Computed values

triclinic C24H26O6S2 in P-1, No. 2 / r2SCAN+rVV10 / average Bader charge of C: 0.08 e / average Bader charge of H: 0.12 e / average Bader charge of O: -1.27 e / average Bader charge of S: 1.28 e
orthorhombic GaNb5 in Cmmm, No. 65 / r2SCAN / ε″ (interband, 3 eV): 18 / ε″ (interband, 5 eV): 14
orthorhombic VTi6Sb in Amm2, No. 38 / r2SCAN / n(Ti 3d) per atom summed over filled states: 3.0 / centroid of the occupied Ti 3d PDOS (E_F = 0): -1.30 eV / n(V 3d) per atom summed over filled states: 3.8 / centroid of the occupied V 3d PDOS (E_F = 0): -1.35 eV / n(Sb 5s) per atom summed over filled states: 1.5 / centroid of the occupied Sb 5s PDOS (E_F = 0): -10.72 eV
hexagonal In2O3 in P63/mmc, No. 194 / r2SCAN / electron effective mass: 0.19 m_e [lab value: In2O3 (Ia-3): electron mass 0.3 m_e (density-of-states)]
rhombohedral Ac3NdCs4S8 in R-3m, No. 166 / r2SCAN+rVV10 / atomic volume: 33.7 Å3/atom
Ba2Ca3 in Cmce / r2SCAN / g(E_F): 0.69 per eV per atom
NaInTeS in Cc / r2SCAN+rVV10 shifted to the HSE06 gap / RI at 589 nm (8° from the c axis): 2.42 / refractive index nearly perpendicular to (100) at a wavelength of 589 nm: 2.62 / n_b(589 nm): 2.65
LiLa2PtO6 in P21/c / HSE06 / calculated minimum vertical gap between the valence and conduction bands: 0.97 eV
tetragonal MoSnBiO6 in P42nm, No. 102 / r2SCAN+U / bulk modulus B: 173 GPa
tetragonal InZnCa2 in P4/mmm, No. 123 / r2SCAN / maximum ρλ over the transport axes: 18.9 ×10⁻¹⁶ Ω m²
hexagonal Ga2Ir3La in P6/mmm, No. 191 / r2SCAN / G: 91.0 GPa / Young's modulus (Y): 234 GPa / Poisson's coefficient ν: 0.29 / density ρ: 13.4 g cm⁻³ / bulk modulus: 182 GPa / universal anisotropy factor A_U: 0.07
tetragonal NiMg2CaSr in P4/mmm, No. 123 / r2SCAN / intraband plasma frequency: 3.74 eV / root mean square (RMS) electron velocity on the Fermi surface: 5.13 ×10⁵ m/s / resistivity–mean free path product (ρλ): 19.3 ×10⁻¹⁶ Ω m² / ħω_p,min: 3.48 eV / max. plasma freq.: 4.22 eV / ρλ product along the best axis: 15.6 ×10⁻¹⁶ Ω m²
orthorhombic LiMo2O9As in Pmmn, No. 59 / r2SCAN / n(Mo 4d) per atom summed over filled states: 3.4 / centroid of the occupied Mo 4d PDOS (E_VBM = 0): -3.85 eV / n(As 4s) per atom summed over filled states: 0.5 / centroid of the occupied As 4s PDOS (E_VBM = 0): -8.96 eV / n(As 4p) per atom summed over filled states: 1.1 / centroid of the occupied As 4p PDOS (E_VBM = 0): -4.94 eV
monoclinic Mg7Sm4Ge6 in C2/m, No. 12 / r2SCAN / bulk modulus B: 66 GPa
MgIr4Zn2Ge in P4/mmm / r2SCAN / ε″ (interband, 3 eV): 13 / ε″ (interband, 5 eV): 7.3
monoclinic HfCuF6 in C2/m, No. 12 / r2SCAN / size of the spin moment per copper atom with spin-orbit interaction included: 0.81 μ_B
La6NiGe2 in P-62m / r2SCAN / G: 23.7 GPa / Young's modulus (Y): 61.7 GPa / Poisson's coefficient ν: 0.30 / density ρ: 6.78 g cm⁻³ / bulk modulus: 52.0 GPa / universal anisotropy factor A_U: 0.16
triclinic ZnAg2LiCl6 in P1, No. 1 / r2SCAN / atomic volume: 22.8 Å3/atom
orthorhombic Pt5Ca6 in Immm, No. 71 / r2SCAN / formation energy per atom: -0.91 eV per atom
rhombohedral InGd3O6 in R-3, No. 148 / r2SCAN / average Bader charge of Gd: 2.13 e / average Bader charge of In: 1.93 e / average Bader charge of O: -1.39 e
Y8RhPt5 in I-4 / r2SCAN / maximum ρλ over the transport axes: 29.2 ×10⁻¹⁶ Ω m²
rhombohedral CsSbF6 in R-3, No. 148 / r2SCAN / band gap pressure coefficient: 16.0 meV/GPa / calculated band-gap deformation potential dE_g/d ln V: -0.23 eV / calculated volume deformation potential of the minimum direct band gap: -1.44 eV / bulk modulus: 14.6 GPa
monoclinic MoGd2LiO6 in C2/m, No. 12 / r2SCAN+U / formation energy per atom: -2.95 eV per atom
triclinic C4H13NO6P2Zn in P-1, No. 2 / r2SCAN+rVV10 / C24: -19.2 GPa / C25: 4.1 GPa / C26: 4.3 GPa / C34: -10.5 GPa / C35: 2.3 GPa / C36: 7.0 GPa